Computed values

Compound, System, Method, Remark, Initial-state O 1s core-level binding energy shift relative to the O average in the defect-free film [eV], Initial-state oxygen 1s core-electron binding energy minus that of the same atom without the defect [eV]
amorphous InGaZnO4 (cooled at 270 K/ps), "O atom (bonded to 1 In, 1 Ga and 1 Zn; 3.29 Å from the defect) at interstitial H (charge +1; as a hydroxyl; nearest metals Ga at 2.5 Å, Ga at 2.6 Å, Ga at 2.7 Å, In at 2.8 Å and Zn at 2.8 Å)", DFT-r2SCAN, "not checked against measurements; a learned potential made the glass; without the cell's charged background, about 0.2 eV higher per unit of positive charge; with the core hole its sign may differ", -0.16, 0.04